First-principles data

When the cleavage by F⁻ with NH4⁺ of the Si–O bond of Si(NH2)(OH)2–OSiH3, a silicon oxynitride cluster, in aqueous medium (associative reaction path, 1 M etchant as a preformed complex, 3 added explicit waters) is calculated with r²SCAN-D4/SMD//B3LYP-D4 (remark: this method missed its lab check; the change with temperature is unreliable), the log10 of the Eyring rate per bond in s⁻¹ (80 °C, 1 mol/L of preassociated etchant) is 3.9.